DFT results

rev-vdW-DF2//r2SCAN+rVV10 predicts that the etch step CHF3(g) → CHF2 (on 1 Ge) + F (on 1 Ge) (CHF3 breaking its C-F bond) on p(2×2) asymmetric-dimer reconstruction of bare Ge(100) (1.28 nm² surface cell) (remark: not checked against measurements) has an adsorption energy before reaction (negative if bound) of -0.18 eV and a reaction energy from the separated reactants to the product of -1.07 eV.
rev-vdW-DF2//r2SCAN+rVV10 predicts that the reaction C2H2(g) → C2H2* (addition to dangling bonds; one C atom bonds to each site) at two neighbouring rebonded atoms at a step's foot (bare Si and bare Si) on otherwise H-covered Si(001)-2×1 with rebonded SB steps (4.73 nm² cell) (remark: not checked against measurements; one of the step's bonds has already formed) has an adsorption energy before reaction (negative if bound) of -0.89 eV.
rev-vdW-DF2//r2SCAN+rVV10 gives the etch step (*O)3Si(CH3) + HCl(g) → (*O)2SiCl(CH3) + *OH (HCl breaking the Si-O back bond) on amorphous SiO2 functionalized with Si-CH3 at 4.1 groups per nm² (scission of the 1.66 Å bond at the Si with starting bonds Si-O 1.61, 1.64, 1.66 Å and Si-C 1.84 Å, in-plane cell area 1.45 nm²) (remark: not checked against measurements; one patch of a glass that a learned potential made; one site of one small amorphous model) a reactant adsorption energy (negative if bound) of -0.37 eV and an energy change on forming the product from the separated reactants at the most favourable site identified of -1.18 eV.
HSE06-D3(BJ)//r2SCAN+rVV10 predicts that the reaction GeH4(g) → GeH3* + H* (dissociative adsorption; GeH3 goes to the Ga adatom and H to the N rest atom) at an adatom and the nearest rest atom (bare Ga and bare N) on bare GaN(000-1)-2×2 surface with Ga adatoms (1.05 nm² surface cell) (remark: not checked against measurements) has an adsorption energy before reaction (negative if bound) of -0.67 eV and a reaction energy relative to the separated reactants of -3.51 eV.
ωB97M-V//r2SCAN+rVV10 gives the reaction Si-H* + Ti(OiPr)4 → Si-Ti(OiPr)3* + iPrOH (ligand exchange on a hydrogen-ended surface) on H-terminated Si0.5Ge0.5(100)-(2×1) with one H per dimer atom (1.22 nm² surface cell) (remark: not checked against measurements; one random arrangement of the alloy) an adsorption energy before reaction (negative if bound) of -0.97 eV, a reaction energy with both reactants and products at infinite separation of 0.33 eV, a pre-desorption reaction energy, from separated reactants to adsorbed products of -0.13 eV and an energy of desorption of the gaseous product of 0.46 eV.
HSE06-D3(BJ)//r2SCAN+rVV10 gives the etch step (*N)2(*NH)Si(OH) + H2O(g) → (*N)2Si(OH)2···*NH2 (H2O adding across the Si-N back bond (to *NH), with a neighbouring group of the surface as the proton's relay) on OH/NH-terminated β-Si3N4(0001) (6.0 OH/nm², 6.0 NH/nm²) (1.50 nm² surface cell) (remark: not checked against measurements; the surface is metastable, as it has a lower form) a reactant adsorption energy (negative if bound) of -0.58 eV and a reaction energy from separated reactants to product of 1.02 eV.
RPBE//r2SCAN+rVV10 predicts that the reaction O-H* + SiMe3(NMe2) → O-SiMe3* + HNMe2 (first ligand exchange) on hydroxylated wurtzite ZnO(0001) with 5.6×10¹⁴ cm⁻² bridging OH groups (1.08 nm² surface cell) (remark: not checked against measurements; a more strongly bound state lies off this path; the polar slab has an unscreened field) has an adsorption energy before reaction (negative if bound) of 0.41 eV.
RPBE//r2SCAN+rVV10 predicts that the ligand transfer F* + Al(CH3)3 → CH3* + AlF(CH3)2, which hands CH3 to a top Al atom (originally bonded to 4 F and 2 O) on amorphous AlOF model (1.39 nm² surface cell) (remark: not checked against measurements; one site of one small amorphous model; the starting site has a lower form) has an adsorption energy before reaction (negative if bound) of -0.34 eV and an energy of the separated products relative to the separated reactants of 0.45 eV.
r2SCAN+rVV10 predicts that the reaction SiHCl3(g) → SiCl3* + H* (dissociative adsorption; SiCl3 goes to the C atom and H to the Si atom) at an atom of a step's edge and the lower terrace's nearest (bare Si and bare C) on bilayer-stepped 4H-SiC(000-1), otherwise H-saturated (2.62 nm² surface cell) (remark: not checked against measurements) has an adsorption energy before reaction (negative if bound) of -0.44 eV, a reaction energy relative to the separated reactants of -1.95 eV and a best-site reaction energy, separated reactants to product (best of the sites found) of -3.47 eV.
rev-vdW-DF2//r2SCAN+rVV10 gives the etch step CHF3(g) → CF2 (near the surface, with no covalent bond to it) + F (on 1 Ti) + H (on 1 O) (CHF3 breaking its C-F bond) on bare anatase TiO2(001) (1.28 nm² surface cell) (remark: not checked against measurements) an adsorption energy before reaction (negative if bound) of -0.38 eV and a reaction energy from the separated reactants to the product of 0.07 eV.